According to r²SCAN+rVV10, a neutral V_Se center (site 2 of 4) in Mo4SSe4Te3 (space group Cm) (24 atoms/cell) has a mean outward displacement of first-shell atoms from the defect site of -0.021 angstrom and a max. displacement of host atoms of 0.088 angstrom. At the r²SCAN level, a neutral V_La center in La2AsSe (space group I41/amd) (32 atoms/cell) shows a mean outward displacement of first-shell atoms from the defect site of 0.057 angstrom and a max. displacement of host atoms of 0.088 angstrom. At the r²SCAN level, a neutral V_As center (site 3 of 6) in Al2InAs3 (space group P3m1) (36 atoms/cell) shows a mean outward displacement of first-shell atoms from the defect site of -0.217 angstrom and a max. displacement of host atoms of 0.453 angstrom. According to PBEsol, a neutral Sn_Pb center (site 4 of 4) in Sn2Pb8S5Se5 (space group P-1) (40 atoms/cell) has a mean outward displacement of first-shell atoms from the defect site of -0.055 angstrom and a max. displacement of host atoms of 0.086 angstrom. According to r²SCAN, a neutral Ga_Al center in AlGaCu2Pd2Zr2 (space group P-4m2) (32 atoms/cell) has a mean outward displacement of first-shell atoms from the defect site of 0.039 angstrom and a max. displacement of host atoms of 0.042 angstrom. At the r²SCAN level, a neutral In-on-Bi antisite in CuIn2Bi2 (space group C2/c) (30-atom cell) (remark: doubtful: the result may have an error that comes from the set-up or the analysis) shows a mean outward displacement of first-shell atoms from the defect site of 0.010 angstrom. At the r²SCAN level, a neutral V_N center (site 1 of 2) in Al2NP (space group P3m1) (32 atoms/cell) shows a mean outward displacement of first-shell atoms from the defect site of 0.055 angstrom and a max. displacement of host atoms of 0.223 angstrom. At the r²SCAN+D3(BJ) level, a neutral V_Se center in 2H-NbSe2 (24 atoms/cell) shows a mean outward displacement of first-shell atoms from the defect site of 0.215 angstrom and a max. displacement of host atoms of 0.467 angstrom. At the r²SCAN level, a neutral Ti vacancy (site 2 of 3) in Ti4CoCu3 (space group I4mm) (32-atom cell) shows a mean outward displacement of first-shell atoms from the defect site of -0.090 angstrom and a max. displacement of host atoms of 0.363 angstrom. At the r²SCAN level, a neutral V_N center (site 4 of 4) in Zr8CN7 (space group P4/mmm) (32 atoms/cell) shows a mean outward displacement of first-shell atoms from the defect site of 0.030 angstrom and a max. displacement of host atoms of 0.040 angstrom. At the r²SCAN level, a neutral Cr_Hf center in Al6CrHf (space group P4/mmm) (32 atoms/cell) shows a mean outward displacement of first-shell atoms from the defect site of -0.036 angstrom and a max. displacement of host atoms of 0.079 angstrom. According to r²SCAN, a neutral V_In center in In2ZnSc (space group P4/mmm) (32 atoms/cell) has a mean outward displacement of first-shell atoms from the defect site of -0.061 angstrom and a max. displacement of host atoms of 0.162 angstrom. At the r²SCAN level, a neutral Al_In center in Al4GaInSb6 (space group Pm) (48 atoms/cell) shows a mean outward displacement of first-shell atoms from the defect site of -0.122 angstrom and a max. displacement of host atoms of 0.125 angstrom. At the r²SCAN level, a neutral Tl-on-Na antisite in Fr2NaTlCl6 (space group Fm-3m) (40-atom cell) shows a mean outward displacement of first-shell atoms from the defect site of 0.071 angstrom and a max. displacement of host atoms of 0.071 angstrom. According to r²SCAN, a neutral Tl_Cl center (site 2 of 2) in Tl2CuAgCl6 (space group I4/mmm) (30 atoms/cell) has a mean outward displacement of first-shell atoms from the defect site of 0.153 angstrom and a max. displacement of host atoms of 0.394 angstrom. According to r²SCAN, a neutral Ge vacancy (site 2 of 2) in La8Ge5Sb (space group I-4) (28-atom cell) has a mean outward displacement of first-shell atoms from the defect site of 0.081 angstrom and a max. displacement of host atoms of 0.157 angstrom.